According to r²SCAN, a Ga atom (bonded to 4 O at 1.80 to 1.88 Å) (the highest in coupling of 3 such) in am-InGaZnO<sub>4</sub> (defect-free, quenched sample 3) (remark: such values missed their lab check; a learned potential made the glass) has a nuclear quadrupole coupling constant C_Q of ⁷¹Ga of 20.8 MHz and a η<sub>Q</sub> of 0.42.